Computed values

Within r²SCAN+rVV10 shifted to the HSE06 gap, FeSn$_2$(CN)$_6$ in P-3 is found to have a RI at 589 nm (polarization ⊥ c) of 2.09 and a real part of the refractive index for E ∥ c at 589 nm of 1.97.
LiHgPS$_4$ in I-4 was studied in HSE06, where its calculated minimum direct energy gap equals 3.56 eV, its bandgap calculated with spin–orbit coupling (SOC) equals 3.35 eV and its calculated minimum direct band gap with spin-orbit coupling equals 3.56 eV.
Mg$_2$In$_6$Sn in C2/m was studied in r²SCAN, where its ΔH$_f$ equals 0.0 eV per atom.
Within r²SCAN+rVV10, BaLaS2 in R-3m is found to have a V/N of 28 Å³/atom.